First-principles data

r2SCAN+rVV10 predicts that a (0 1 0)-oriented surface of SrAgCrTe₃ (space group P2₁/m) (8.4 Å thin film) has a surface energy of 0.69 J/m2.